{"compound": "interstitial-type H defect near the boundary of non-crystalline La2O3 on non-crystalline HfO2", "system": "2.6 Å into the amorphous HfO2 from interface 1, bonded to 1 O at charge +1, bonded to 1 Hf + 2 La at charge -1", "method": "DFT-r2SCAN", "remark": "one site in one model; not converged with the cell's size; its depth differs with its charge; the same calculation in HSE06 missed its lab check", "ε(+1/-1) − E_VBM, a-La2O3 [eV]": 2.14}
{"compound": "interstitial O near the interface of amorphous La2O3 on amorphous SiO2", "system": "1.8 Å into the amorphous La2O3 from interface 1, bonded to 4 La at charge +2, bonded to 4 La at charge -2", "method": "TASK", "remark": "one site in one model; a metastable level in HSE06; the defect moves or rebonds away from this site; not converged with the cell's size; the same calculation in HSE06 missed its lab check", "ε(+1/0) − E_VBM, a-La2O3 [eV]": 0.19}